First-principles data

formula & symmetry & system & theory & remark & result & expt. \\
\hline
amorphous oxide with a metal composition of In:Ga:Zn = 4:2:3 & - & In atom (bonded to 5 O; 3.55 Å from the defect) at an O vacancy (charge 0; the missing O was bonded to 1 In, 1 Ga and 1 Zn; nearest metals Ga at 1.5 Å, In at 1.7 Å, Zn at 2.3 Å, In at 3.2 Å and Zn at 3.4 Å) & HSE06 on r2SCAN geometries & such values missed their lab check, which had only other elements; a learned potential made the glass & nuclear quadrupole interaction constant C_Q(¹¹⁵In) 200 MHz & - \\
reaction SiH3N(CH3)2* → SiH2N(CH3)2* + H* on Ni-terminated δ-Ni2Si(100) (axes b < a < c) precovered with 1.3 iPr-amd per nm² & - & 1.57 nm² cell, iPr-amd: N,N'-diisopropylacetamidinate & r2SCAN+rVV10//rev-vdW-DF2 & the same calculation in rev-vdW-DF2 missed its lab check on clean surfaces' barriers; the surface itself rearranges; the layer rearranges into a higher form than its reference, and a lower one may exist & Ea from the adsorbed reactant 0.16 eV & - \\
lutetium monosilicide & Cmcm & axes c < a < b & r²SCAN & - & lattice constant a 4.135 Å; lattice parameter b 10.232 Å; lattice parameter c 3.748 Å & a = 4.15, c = 3.75 Å (on the paper's own axes) \\
Mo (110) surface, no adsorbates & - & etch step CHF3(g) → CHF2 (on 3 Mo) + F (on 3 Mo) (CHF3 breaking its C-F bond), 1.12 nm² cell & rev-vdW-DF2//r2SCAN+rVV10 & not checked against measurements & activation energy from the adsorbed state 0.86 eV; transition-state energy vs. reactants at infinite separation 0.72 eV; reverse activation energy 2.49 eV; overall activation energy, taken as the largest climb from any state to a later one 0.86 eV & - \\
AlN(0001) face with θ_NH2 = 3/4 and θ_NH3 = 1/4 on the topmost Al sites & - & etch step *Al + *NH2 + HF(g) + H2O(g) → *Al-F + H2O(g) + NH3(g) (HF turning NH2 into NH3, with H2O as the proton's relay), 1.00 nm² cell & transition-state theory on rev-vdW-DF2//r2SCAN+rVV10 & not checked against measurements; the polar slab has an unscreened field & log10 of the rate constant of crossing the barrier in s⁻¹ (from an intermediate, 25 °C) -15.3; log10 of the rate constant of crossing the barrier in s⁻¹ (from an intermediate, 250 °C) -3.3; log10 of the rate constant of crossing the barrier in s⁻¹ (from an intermediate, 600 °C) 3.0 & - \\
gaseous Hguan & - & name: N,N'-diisopropyl-N'',N''-dimethylguanidine & binary-encounter-Bethe (BEB) theory on Hartree-Fock orbitals with an ωB97M-V threshold & not checked against measurements & electron kinetic energy at the ionisation cross-section peak (E_peak) 78 eV & - \\
isolated Mo(ads) at step B (triangular microfacet) of Pt(111) & - & - & transition-state theory on PBEsol & the same calculation in r2SCAN+rVV10 missed its lab check on barriers; the adatom is metastable, as it's lower once it enters or rearranges the surface; the prefactor is assumed, and may be tenfold off & rate constant k(25 °C) per path for descent of the step by the exchange mechanism 4.7e+08 s⁻¹; rate constant k(100 °C) per path for descent of the step by the exchange mechanism 3e+09 s⁻¹; rate constant k(250 °C) per path for descent of the step by the exchange mechanism 2.6e+10 s⁻¹; rate constant k(400 °C) per path for descent of the step by the exchange mechanism 8.3e+10 s⁻¹ & - \\
bare Cu(111) slab & - & reaction MoO2Cl2 → MoO2Cl* + Cl* at a full inhibitor layer of acetylacetone (enol) (bound by Hacac → C5H7O2* + ½ H2; 2.7 per nm²), 1.48 nm² cell, gas at 10 Pa & transition-state theory on optB88-vdW//r2SCAN+rVV10 & not checked against measurements; from a constrained structure, not a true saddle; the adsorbed precursor is ionized, so this holds only at about one per cell; the inhibitors move aside, over an unknown barrier; the top may be a constrained point on the way into the layer; with estimated vibrations & Arrhenius Ea of the reaction from the adsorbed state at 400 °C 0.16 eV; common logarithm of the forward reaction rate coefficient (per second, from the adsorbed state) at 400 °C 11.0; lg(rf / s⁻¹) per site, reverse reaction excluded, T = 400 °C 3.0 & - \\